Simulation summary

We ran DFT-r2SCAN on oxygen vacancy occupied by two hydrogen atoms in low-density amorphous InGaZnO₄ (4.75 g/cm³) (remark: a learned potential made the glass; not checked against measurements; the RPA puts such levels lower in energy) and found that its site-to-site variation (standard deviation) of the +2/0 defect level is 0.25 eV and its σ[ε(+2/0)] over sites, any downhill hops included for each charge state is 0.20 eV. We ran r2SCAN+rVV10 on RuCpEt(CO)2 adsorbed on dried amorphous SiO2, with strained, exposed Si and 1.4 free OH per nm² (coverage 0.69 per nm², intact) (remark: this method missed its lab check; one small patch, and a learned potential made the glass; the surface is metastable, as it has a lower form) and found that its E_ads (negative for stable adsorption) is -0.88 eV.